Simulation summary

Q: What does DFT (r2SCAN) give for interstitial H near the interface of nitrided SiO2 on 4H-SiC(11-20) (3.8 Å into the amorphous SiO2 from interface 2, bonded to 1 N at charge +1, bonded to 1 Si at charge -1) (remark: one site in one model; its depth differs with its charge; the same calculation in HSE06 missed its lab check)?
A: The thermodynamic charge-state transition energy (+1/-1) measured from the valence band top of 4H-SiC is 2.10 eV.